Calculated properties

[rev-vdW-DF2] NiBrI in R3m, +1% biaxial strain in the (0001) plane: ε_zz (z normal to the (0001) plane) = -0.648 %
[PBEsol] NiAs-type molybdenum mononitride in P6_3/mmc, -2% biaxial strain in the (0001) plane: ε_zz (z normal to the (0001) plane) = 1.095 %
[PBEsol] Sc2InGaSe6 in R3, -1% biaxial strain in the (0001) plane: ε_zz (z normal to the (0001) plane) = 1.049 %
[PBE] Cd2ZnTe3 in P3m1, -2.4% biaxial strain in the (0001) plane: ε_zz (z normal to the (0001) plane) = 1.708 %
[PBE] Li2TaNbS6 in R3, +1% biaxial strain in the (0001) plane: ε_zz (z normal to the (0001) plane) = -0.694 %
[PBE] GaAlN2 in P3m1, +1% biaxial strain in the (0001) plane: ε_zz (z normal to the (0001) plane) = -0.477 %
[PBEsol] Zn6S5Se in P3m1, -3% biaxial strain in the (0001) plane: ε_zz (z normal to the (0001) plane) = 2.073 %
[PBEsol] AlInGa2O6 in P-3m1, +1% biaxial strain in the (0001) plane: ε_zz (z normal to the (0001) plane) = -0.826 %
[PBE+D3(BJ)] NbMoS2Se2 in P3m1, +0.8% biaxial strain in the (0001) plane: ε_zz (z normal to the (0001) plane) = -0.260 %
[PBEsol] LiFe6Ga4 in R-3m, -3% biaxial strain in the (0001) plane: ε_zz (z normal to the (0001) plane) = 1.254 %
[r2SCAN] TaW3Mo2N6 in P3m1, +1.6% biaxial strain in the (0001) plane: ε_zz (z normal to the (0001) plane) = -1.056 %
[r²SCAN+D3(BJ)] TiZrS4 in P-3m1, +1.2% biaxial strain in the (0001) plane: ε_zz (z normal to the (0001) plane) = -0.525 %